S1 Se5 Ti3 [P31m]
functional: DFT (LDA)
remark: doubtful: it includes the strain energy of another functional's geometry
energy of mixing from TiSe2 and TiS2 in the P-3m1 structure: -0.105 meV/atom